Task: estimate the HSE06+D3(BJ) result for OS5Ti3 (P31m) (remark: doubtful: the cell and its end members may not have kept one structure).
Answer: ΔH_mix relative to TiS2 (P-3m1) and TiO2 (P-3m1) 30.36 meV atom⁻¹